First-principles data

We ran HSE on LaCrS3 (Pnma) and found that its calculated max. energy gap near EF is 0.728 eV, its calculated occupied-unoccupied gap is 0.728 eV and its largest single-site spin moment (m_max) is 3.068 μ_B.

When LiSb3O4Cl2 (Amm2) is calculated with HSE, the calculated Eg^dir is 3.489 eV.

When the neutral tantalum vacancy (VTa) (site 2 of 2) in YScTa2O8 (P2) (24-atom cell) is calculated with r²SCAN, the total spin moment ms of the cell is 5 μ_B and the largest single-site spin moment (m_max) is 1.223 μ_B.

We ran GGA-PBEsol on aluminum replacing scandium (AlSc) (site 3 of 4) in YSc7N8 (Pmmm) (1 in 14) and found that its substitution energy E_sub is 2.52 eV.

We ran HSE on the (10-10) surface plane of Pt3Cu (R-3m) (4.7 Å film) and found that its calculated band gap Eg is 0.00 eV.

When the (11-20) surface plane of TiNbMo4Ru2 (R-3m) (8.8 Å film) is calculated with HISS, the average DOS within approximately ±0.2 eV of the Fermi level is 0.595 states/eV per atom.

When RbAmO2F2 (R-3m) is calculated with GGA-PBEsol, the c44 is 27.72 GPa, the largest single-site spin moment (m_max) is 3.393 μ_B, the Poisson's ratio (Voigt–Reuss–Hill average) is 0.293, the aggregate compressional wave velocity VP is 3.628 km s⁻¹, the transverse wave speed cT in a polycrystalline solid is 1.962 km s⁻¹ and the Debye temperature from elastic constants is 253.4 K.

When the (11-20) surface plane of Rb5AgAs2 (R-3m) (8.9 Å film) is calculated with r²SCAN, the surface energy per unit area is 0.36 J m-2.

We ran HSE on the (010) surface plane of BiIn2GaS6 (P2_1/m) (3.8 Å film) and found that its calculated Eg^dir is 3.428 eV.

We ran HSE12s on the (100) surface plane of Ta8Pt (I4/mmm) (19.2 Å film) and found that its calculated band gap Eg is 0.00 eV.

When the (100) surface plane of Sr4Sb2N (I4/mmm) (10.0 Å film) is calculated with HISS, the calculated band gap Eg is 0.00 eV.

We ran HSE on the (010) surface plane of Na2Cu2CrTe4 (C2/m) (7.9 Å film) and found that its average DOS within approximately ±0.2 eV of the Fermi level is 0.125 states/eV per atom, its electron spin polarization in an energy window around EF is 98.25 % and its largest single-site spin moment (m_max) is 3.694 μ_B.

When the (101) surface plane of θ-Al2Cu (7.5 Å film) is calculated with DFT-LDA, the average DOS within approximately ±0.2 eV of the Fermi level is 0.330 states/eV per atom.

We ran HSE on SrRuSi3 (I4mm) and found that its average DOS within approximately ±0.4 eV of the Fermi level is 0.400 states/eV per atom.

When Sr2CaMg3 (P4/mmm) is calculated with r2SCAN+rVV10, the calculated band gap Eg is 0.00 eV.

We ran HSE on the (10-11) surface plane of Ti3In2 (R-3m) (3.9 Å film) and found that its net magnetic moment μ is 0.81 μ_B/atom.

When a neutral In vacancy (site 1 of 3) in In3Al3P4As2 (P3m1) (36-atom cell) is calculated with GGA-PBEsol (remark: doubtful), the total spin moment ms of the cell is 0.239 μ_B and the largest single-site spin moment (m_max) is 0.041 μ_B.

We ran r2SCAN+D3(BJ) on the neutral silver vacancy (VAg) in Ag2PdO2 (C2/m) (35-atom cell, from the pure elements) (remark: doubtful: it includes the strain energy of another functional's geometry) and found that its defect formation energy is 1.17 eV.

We ran MACE-MPA-0 (machine-learned potential) on Co10CuNi (Cm) and found that its enthalpy of formation is 0.04 eV/atom.

We ran HSE on Ti10Ga6N (P-31m) and found that its enthalpy of formation is -0.67 eV/atom.

We ran AM05 on the neutral cobalt vacancy (VCo) in NiCo2Te4 (I4_1/amd) (28-atom cell) and found that its average DOS within approximately ±0.4 eV of the Fermi level is 0.626 states/eV per atom.

When indium replacing lead (InPb) in calcium hexafluoroplumbate (CaPbF6) (Fm-3m) (1 in 4) is calculated with HSE, the total spin moment ms of the cell is 1 μ_B and the largest single-site spin moment (m_max) is 0.157 μ_B.

We ran r²SCAN on CaLaSi2 (Cmcm) and found that its lattice parameter along the a axis is 4.565 Å, its b is 13.17 Å, its c-axis lattice parameter is 6.620 Å, its crystal density is 3.925 g/cm3, its average nearest-neighbor distance is 2.768 Å and its shortest interatomic contact is 2.412 Å.

When Cl substituting for S (4-fold site) in Ir3S8 (R-3) (1 in 24) is calculated with r²SCAN, the average DOS within approximately ±0.4 eV of the Fermi level is 0.142 states/eV per atom.

When a (111) film of Y2FeGa6 (about 15 Å thick (on the ordered crystal's own axes), with In for the outermost Ga) is calculated with GGA-PBEsol, the work function φ is 4.33 eV.

We ran r²SCAN on Ca2Ir4InGe3 (C222) and found that its average DOS within approximately ±0.4 eV of the Fermi level is 0.399 states/eV per atom.

When antimony replacing tantalum (SbTa) in TaWN (P4/nmm) (1 in 8) is calculated with WC (remark: doubtful: it includes the strain energy of another functional's geometry), the substitution energy E_sub is 5.34 eV.

When WSnS4 (Cm) is calculated with r2SCAN+rVV10, the average DOS within approximately ±0.2 eV of the Fermi level is 0.257 states/eV per atom.

We ran HSE on neutral antisite indium on the phosphorus sublattice (InP) (site 3 of 7) in InGa4Al2P7 (R3m) (42-atom cell, from the pure elements) (remark: doubtful: it includes the strain energy of another functional's geometry) and found that its defect formation energy is 4.53 eV.

When neutral antisite tantalum on the cobalt sublattice (TaCo) (next to 8 Co, 1 Nb and 3 Ta) in Ta3NbCo12 (P-6m2) (48-atom cell) is calculated with r2SCAN+rVV10, the average DOS within approximately ±0.4 eV of the Fermi level is 0.832 states/eV per atom.

We ran TASK on the (10-10) surface of MgLaCu2 (P63/mmc) (7.9 Å film) (remark: doubtful) and found that its average DOS within approximately ±0.2 eV of the Fermi level is 0.636 states/eV per atom.

When K5HBr4 (I4/mmm) is calculated with GGA-PBEsol, the c33 is 34.90 GPa, the c44 is 5.39 GPa, the Poisson's ratio (Voigt–Reuss–Hill average) is 0.265, the aggregate compressional wave velocity VP is 3.189 km s⁻¹, the transverse wave speed cT in a polycrystalline solid is 1.802 km s⁻¹ and the Debye temperature from elastic constants is 185.1 K.